Calculated properties

Within PET-OMat-S+D3(BJ) (machine-learned potential), ordered Hf₀.₅Zr₀.₂₅Ti₀.₂₅O₂ (space group C222) ((001) biaxial strain, ε = +3%) is found to have a V/N of 13.8 Å^3/atom.

Ga₃In₄P₆As (space group Cm) was studied in DFT-PBEsol, where its me* equals 0.06 m₀.

Within DFT-PBEsol, SiWO5 (space group I4mm) (at 5 GPa) is found to have a unit-cell edge length a of 4.901 angstrom, a cell length c of 8.378 angstrom, a mass per unit volume of 4.817 g/cm3, an avg. NN distance rNN of 1.705 angstrom, a shortest Si nearest-neighbour distance of 1.682 angstrom and a distance from Si to its farthest first-shell neighbor of 1.701 angstrom.

Within DFT-r2SCAN, Ru₂LaKO₆ (space group P4/mmm) is found to have a DOS within ~0.2 eV of EF of 0.294 states/eV per atom, a spin polarization ratio near the Fermi energy of -61.78 % and a largest on-site spin moment of 1.427 μB.

Within MACE-MPA-0 (machine-learned potential), ScInAl2O6 (space group R3) is found to have an isotropic shear modulus μ (Hill approximation) of 96.72 GPa, a Hill-averaged Young's modulus of 243.8 GPa, a c11 of 356.2 GPa, a c12 of 151.8 GPa, a c13 of 85.99 GPa and a c33 of 228.1 GPa.

Co10NiIr (space group P3m1) was studied in DFT (LDA), where its total magnetic moment per atom equals 1.40 μ_B/atom.

PdCo₂ (space group P-3m1) ((0001) biaxial strain, ε = +0.75%) was studied in MACE-MPA-0 (machine-learned potential), where its elastic strain energy equals 1.700 meV/atom and its average in-plane stress (tensile positive) equals 2.808 GPa.

ZnSiPSb (space group I2₁2₁2₁) was studied in DFT-PBEsol, where its ΔEf equals -0.07 eV/atom.

Within SevenNet-l3i5 (machine-learned potential), Al2PAs (space group P3m1) (-0.8% uniaxial strain along [0001]) is found to have a V/N of 22.0 Å^3/atom.

CdHf₂ (space group I4/mmm) (lattice parameters set to Ti₂Cd values) was studied in TPSS, where its DOS within ~0.2 eV of EF equals 0.616 states/eV per atom and its Fermi velocity averaged over the Fermi surface equals 4.214 10⁵ m/s.

Within DFT-PBEsol, Ni₅Pd₄Fe₂Mn (space group Pmm2) ((001) biaxial strain, ε∥ = +2%, ε⊥ = 0) is found to have an avg. NN distance rNN of 2.584 angstrom, a shortest Ni nearest-neighbour distance of 2.543 angstrom and a distance from Ni to its farthest first-shell neighbor of 2.715 angstrom.

PbTiCSn (space group Pmm2) (pressurized to 2 GPa) was studied in PBE+D3(BJ), where its distance from Sn to its farthest first-shell neighbor equals 2.138 angstrom and its relative volume change equals -2.744 %.

ordered In₁.₅Al₁.₅N₂P (space group P3m1) was studied in PET-OMAD-S (machine-learned potential), where its lowest optical phonon frequency at Γ (imaginary shown as negative) equals 44.00 1/cm.

Within DFT-PBE, HfSi₃C₂Ge₂ (space group P3m1) (pressurized to 8 GPa) is found to have a relative volume change of -5.528 %.

HfWSiPd (space group Pmmm) was studied in PET-OMAD-S (machine-learned potential), where its B0 equals 194 GPa.

Within PBE0+D3(BJ), VTaO₅ (space group Pmn2₁) ((010) biaxial strain, ε = +1.6%) is found to have a calculated energy gap of 3.84 eV.